First-principles data

Task: estimate the r²SCAN+SOC result for cubic VCd₃ (Pm-3m, #221) (constrained to the NbCd₃ lattice).
Answer: magnetization M 0.75 μB per atom